First-principles data

1. Ca-Ti co-doped h-BN-like AlN (8.33% Ca, 8.33% Ti of cation sites), constrained to be planar, clamped to the wurtzite phase's (0001) plane at +2% biaxial strain, one quasi-random Al40Ca4Ti4N48 cell: DFT (PBEsol) (remark: not checked against measurements) lattice constant a 3.251 Å, lattice constant c 4.368 Å